DFT results

the (001) BiCa₂F surface [P2₁/c] (film 6.9 angstroms in thickness) was studied in DFT-HSE06, where its calculated minimum direct band gap equals 1.468 eV.
A neutral Cs-site vacancy in cesium lead iodide [Cmcm] (30-atom host supercell, chemical potentials taken from the elemental phases) was studied in DFT-r2SCAN, where its energy of formation equals 4.4 eV.
the (110) InTl₄Br₅ surface [I4/m] (film 7.3 angstroms in thickness) was studied in r2SCAN+SOC, where its ionization energy equals 5.2 eV.
TiSbSe [Immm] was studied in WC, where its electronic DOS in a window of about ±0.4 eV centered on the Fermi energy equals 0.363 states/eV per atom.
SnZnTl₂Se₄ [I4̄2m] was studied in DFT-PBEsol (remark: doubtful: the gap is so narrow that the bands may be inverted), where its electron effective mass m* equals 0.37 m0.
Within DFT-r2SCAN, the (001) surface of TaW [P-1] (9.1 Å film) is found to have a mean nearest-neighbour (NN) spacing of 2.709 Å, a height difference between the highest and lowest nuclei in the film of 6.784 Å and a shortest interatomic distance of 2.671 Å.
Within DFT-PBEsol, W-site Ti in wolframite nickel tungstate (1 of 4 replaced) (remark: not the ground state) is found to have a calculated ε(lowest unoccupied) − ε(highest occupied) of 0.000 eV.
AlCd₂ZnPt₄ [Fmm2] was studied in DFT-HSE06, where its calculated Eg equals 0.0 eV.
Within DFT-r2SCAN, a neutral Si-site vacancy (4-fold site) in ordered Hf₀.₅Ti₀.₅NiSi [R3m] (24-atom host supercell, chemical potentials taken from the elemental phases) is found to have an energy of formation of 4.7 eV.
Ga substituting for Pb in UPbO4 [Pbcm] (1 in 4) was studied in r2SCAN+SOC (remark: doubtful: the moment doesn't fit the electron count, so bands are partly filled on this k-mesh), where its cell spin magnetic moment equals 0.830 μB, its largest local spin magnetic moment μ_spin equals 0.494 μB and its magnitude of the largest atomic orbital magnetic moment equals 0.272 μB.
Within r2SCAN+rVV10, a neutral Cr-site vacancy (site 2 of 2) in MoNbCr₂N₄ [P3m1] (simulation box of 32 atoms) (remark: doubtful: the cells may be in different spin or electronic states, so their differences needn't come from the stated change) is found to have an electronic DOS in a window of about ±0.4 eV centered on the Fermi energy of 0.313 states/eV per atom and a cell spin magnetic moment of 6.255 μB.
Within DFT-r2SCAN, the (100) surface of CuHg2BS4 [I-4] (13.6 Å film) is found to have a conduction band minimum below the vacuum level of 5.2 eV.
the (112̄0) ordered Ga₀.₆Al₀.₄P₀.₆Sb₀.₄ surface [R3m] (film 6.1 angstroms in thickness) was studied in HISS+SOC, where its calculated minimum direct band gap equals 0.981 eV.
Ir-site Mn in IrLaCaSr₂ [P4/mmm] (1 of 6 replaced) was studied in PET-OMat-S (machine-learned potential), where its substitutional energy equals 2.5 eV.
Sn₄ZrS₁₀ [C2/m] was studied in HSE06+D3(BJ) (remark: doubtful), where its electron effective mass m* equals 1.29 m0.
A (110)-cut slab of SnZr₈ (roughly 14 Å in thickness, a {100} face of the cubic parent, outermost zirconium substituted with titanium) was studied in DFT-r2SCAN, where its electronic DOS in a window of about ±0.2 eV centered on the Fermi energy equals 0.984 states/eV per atom, its DOS spin polarization near EF equals 21.34 % and its largest local spin magnetic moment μ_spin equals 1.540 μB.
Within DFT-HSE06, the (100) surface of MgCd2S2Se [Imm2] (10.4 Å film) is found to have an ionization energy of 6.6 eV.
Within rev-vdW-DF2, PtHfSi [P2₁/m] is found to have a calculated Eg of 0.0 eV.
the (112̄0) Ga₄ZnAs₄S surface [R3m] (film 6.0 angstroms in thickness) was studied in mBEEF, where its conduction band minimum below the vacuum level equals 4.7 eV.
Ni₂Co₃RuTa₂ [Cmmm] was studied in PBEsol+SOC, where its electronic DOS in a window of about ±0.4 eV centered on the Fermi energy equals 0.833 states/eV per atom, its largest local spin magnetic moment μ_spin equals 0.714 μB and its magnitude of the largest atomic orbital magnetic moment equals 0.042 μB.
A neutral C vacancy in CoCN2 [P63/mmc] (32-atom cell) was studied in DFT-PBEsol, where its electronic DOS in a window of about ±0.4 eV centered on the Fermi energy equals 0.379 states/eV per atom.
the (112̄0) Al₄AgCo₂ surface [R3̄m] (film 4.2 angstroms in thickness) was studied in DFT-PBEsol, where its mean nearest-neighbour (NN) spacing equals 2.412 Å, its height difference between the highest and lowest nuclei in the film equals 3.038 Å and its shortest interatomic distance equals 2.149 Å.
InZn₃CuS₅ [P1] was studied in DFT-PBEsol, where its calculated maximum gap around the Fermi energy equals 0.909 eV and its calculated ε(lowest unoccupied) − ε(highest occupied) equals 0.909 eV.
Within DFT-PBEsol, a neutral Se-on-As antisite in FrAsSe3 [P21] (30-atom cell) is found to have a calculated maximum gap around the Fermi energy of 0.503 eV and a calculated ε(lowest unoccupied) − ε(highest occupied) of 0.166 eV.